Calculated properties

1. orthorhombic Cu3Al in Pmmn, freestanding 0.74-nm-diameter nanowire oriented along the [001] direction, with a the shorter of a and b, 16 atoms per period, composition Al4Cu12: r²SCAN density of states at the Fermi level 0.372 states/(eV atom)
2. non-crystalline Ti48Al12C40, melted and then quenched: r2SCAN on PBEsol geometries (remark: some light atoms bonded to each other; a learned potential made the glass) N(E_F) 0.47 states/(eV atom)
3. orthorhombic nickel monosilicide in Pnma, unsupported (001) film with a thickness of 1.11 nm, made, 16-atomic-layer slab, Si-terminated on both sides, unrelaxed spacing of 0.59 Å to the subsurface Ni layer, ordered N adlayer of 5.9 atoms/nm² on the top surface: PBEsol on rescaled r2SCAN geometries density of states at the Fermi energy per conductor atom 0.457 states/(eV atom)
4. Ta2Si in I4/mcm, free-standing 0.83 nm diameter [100] nanowire, 21 atoms per repeat, as Ta14Si7: RPBE on rescaled r2SCAN geometries (remark: functionals differ widely on its moments) density of states at the Fermi level 0.475 states/(eV atom)